{"compound": "protolytic elimination of HCl from InClI₂ + HI to form InI₃ in the gas phase", "method": "PBE0-D3(BJ)//ωB97X-D3(BJ)", "heat of reaction ΔH at 298 K [kJ mol⁻¹]": -31.7}
{"compound": "amorphous indium gallium zinc oxide with an atomic ratio of In:Ga:Zn = 1:2:1", "system": "In atom (bonded to 6 O at 2.11 to 2.38 Å) (the higher in coupling of 2 such), non-defective cell, melt-quench realization 7", "method": "HSE06 on r2SCAN geometries", "remark": "such values missed their lab check, which had only other elements; a learned potential made the glass; the sign means little, as η is near 1", "¹¹⁵In quadrupolar coupling constant C_Q [MHz]": 181}